r2SCAN+rVV10 gives the reaction Si-H* + Si(OEt)4 → Si-Si(OEt)3* + EtOH (ligand exchange on a hydrogen-ended surface) on Si(100)-(2×1), with one H on each dimer atom (1.18 nm² cell) (remark: crowded by its periodic images; the saddle covers only part of the step) a ZPE shift of the forward reaction barrier, from the adsorbed state of 0.03 eV and a ΔE_ZPE of the TS with respect to the separated reactants of 0.03 eV.
r2SCAN+rVV10 predicts that a surface Ru atom (bonded to O and 9 Ru, and to N of the adsorbate; 0.9 Å below the adsorbate-free surface's top heavy atom) beside intact adsorbed HfCp(NMe2)3 on Ru(0001), with a quarter layer of O in hcp hollows (2×2) (coverage 0.99 per nm²) has a r(Ru-O) of 2.11 Å, a Ru-Ru bond length (min) of 2.55 Å, a maximum bond distance r_max(Ru–Ru) of 2.93 Å and a length of the Ru-N bond to the adsorbed species of 2.23 Å.
HSE06 on r2SCAN geometries gives an In atom (bonded to 5 O at 2.04 to 2.16 Å) (the higher in coupling of 2 such) in a-In-Ga-O (cation ratio In:Ga = 1:1) (quenched sample no. 4, free of defects) (remark: such values missed their lab check, which had only other elements; a learned potential made the glass) a ¹¹⁵In C_Q of 189 MHz.
RPBE at r2SCAN's lattice predicts that a N substitutional on O complexed with a vacant Ga site in β-Ga2O3 (charge +4, at a 4-fold site of Ga and a 4-fold site of O, C1 but nearly Cs symmetry, local vibrational mode: the highest of 3, mainly a stretch of O-N) (remark: its lab check passed, but had no case like this) has a harmonic vibrational frequency of 1382 1/cm.
PBEsol predicts that an In substitutional on Zr in rock-salt ZrN (Fm-3m) (remark: not checked against measurements) has an isotropic elastic dipole (positive for lattice expansion) of 3.3 eV.
PW6B95-D3(BJ)//ωB97X-D3(BJ) predicts that the homogeneous gas reaction in which SiF4 and Si2H6 swap ligands to yield SiHF3 and SiH3SiH2F (remark: not checked against measurements) has a H(products) − H(reactants) at 298 K of 25.8 kJ mol⁻¹.
PBE0-D3(BJ)//ωB97X-D3(BJ) gives the formation of the C2H4⁺/TaF5⁻ ion pair in electron collisions with free TaF5(C2H4) molecules (remark: not checked against measurements) a 0 K thermochemical threshold energy of 9.51 eV.
ωB97M-V/SMD//B3LYP-D4 gives the ethylenediamine-assisted hydrolysis of the Si–Si bond in the silicon cluster model SiH2(SiH3)-SiH3 in aqueous solution (1 M etchant, 3 more waters treated explicitly, associative channel) (remark: this method missed its lab check) a ΔGRC relative to isolated reactants (T = 25 °C) of 23.1 kJ mol⁻¹, a ΔG‡(TS1) vs. separated reactants (Si–O formation + H transfer, 25 °C) of 70.4 kJ mol⁻¹, a ΔG for forming the first intermediate, an adduct, from the separate reactants at 25 °C of 59.8 kJ mol⁻¹, a ΔG(separated reactants → TS2) for Si–Si bond cleavage at 25 °C of 71.6 kJ mol⁻¹, a relative Gibbs energy ΔG of INT2 (bond cleaved, incoming group bound to the central atom, 25 °C, separated reactants as zero) of 62.6 kJ mol⁻¹ and an INT3 free energy at 25 °C referenced to infinitely separated reactants (after bond scission, with a new group on the reaction center) of 63.9 kJ mol⁻¹.
ωB97X-D3(BJ) predicts that gaseous GeCl3(OEt)⁻ (doublet, anion of: trichloro(ethoxy)germane) has a vibrational zero-point energy of 2.007 eV.
HSE06 predicts that a Ge dangling bond (backed by two Ge and one Si) near the interface of SiO2 on relaxed Si0.25Ge0.75(001) (0.5 Å into the Si0.25Ge0.75 from interface 2) (remark: one site in one model; this method missed its lab check) has an isotropic Ge-73 hyperfine coupling constant of the atom with the largest spin density, charge state 0 of -164.6 MHz.
transition-state theory on HSE06-D3(BJ)//r2SCAN+rVV10 gives the reaction [C5H7O2]* + Mo(NMe2)4 → NMe2* + [C5H7O2]Mo(NMe2)3* (Mo(NMe2)4 = tetrakis(dimethylamido)molybdenum) at a full inhibitor layer of acetylacetone (enol) (bound by Hacac + OH* → C5H7O2* + H2O; 3.6 per nm²) on amorphous Al2O3 with 7.2 OH per nm² (1.11 nm² cell, gas at 10 Pa) (remark: not checked against measurements; a higher saddle may lie on the way; from a constrained structure, not a true saddle; in the adsorbed product the ligand only bridges to the surface; one patch of a glass that a learned potential made; the product can fall back, so it assumes a further step that takes 1 s; the slab has a lower form; with estimated vibrations) a common logarithm of the net per-site reaction rate in s⁻¹ at 150 °C, competition from other reactions ignored of -40.4, a common logarithm of the net per-site reaction rate in s⁻¹ at 250 °C, competition from other reactions ignored of -36.2 and a common logarithm of the net per-site reaction rate in s⁻¹ at 350 °C, competition from other reactions ignored of -33.4.
PBEsol gives the band of the Hf-O stretch of OH bonded to Hf (one mode per cell) at the reacting site after the step Hf-O-H* + SiH3(NiPr2) → Hf-O-SiH3* + HNiPr2 (earlier: HfCl4 binds at O-H and loses Cl as HCl, then H2O replaces the grafted group's Cl with OH, releasing HCl (three times)) on α-cristobalite SiO2(101) surface with 4.9 single silanol groups per nm² (in-plane cell area of 1.6 nm²) (remark: not checked against measurements; the product may have lower forms; less sure, as it couples to atoms that were held) an IR intensity per cell with the field normal to the surface of 0.1 km/mol.
rev-vdW-DF2//r2SCAN+rVV10 gives the reaction Hf* + 4 F* + 3 CH3OH(g) → Hf vacancy + HfF(OCH3)3(g) + 3 HF(g) at a top Hf atom (originally bonded to 5 F and 1 O) on non-crystalline HfO2 with 6.7 F atoms per square nanometre (surface area of 1.19 nm² per cell) (remark: r2SCAN+rVV10 missed its lab check on which materials etch; one patch of a glass that a learned potential made; the surface is metastable, as it has a lower form) a ΔE_rxn per atom removed (overall reaction) of 4.64 eV.
r2SCAN+rVV10 predicts that the reaction Si-O + H2 → Si-H + H-O of one molecule with one Si-O bond in bridged organosilica glass (SiCOH) with 25% CH2 and 75% O bridges (simulated as Si32C16O48H32) (one 1.63 Å bond taken as typical, in a 128° Si–O–Si linkage with 4 O on the attacked Si and 2 Si on the leaving-group O, reactant state with the molecule nearby) (remark: the glass is a bond-switching model) has a leaving-group distance d(Si–O_lg) at the attacked Si of 1.63 Å, a separation between the Si under attack and the incoming molecule's attacking H of 4.42 Å, an internuclear distance r between the attacking and transferred H atoms of the molecule of 0.75 Å and a distance of the transferred hydrogen atom from the leaving oxygen atom of 2.92 Å.
optB88-vdW//rev-vdW-DF2 predicts that the elementary step *SiCl3OC(CH3)(CHC(CH3)(O)) → *acac + *SiCl3 over PtSi(011) (Si-terminated, cell with b < a < c) (acac: acetylacetonate) (remark: the same calculation in rev-vdW-DF2 missed its lab check; only an estimate, as no saddle converged) has an ETS relative to the gas-phase reactant of -1.37 eV.
r2SCAN+rVV10 predicts that a Li interstitial in α-As2Te3 has a net atomic charge of Li from Bader analysis, defect charge state +1 of 0.88 e.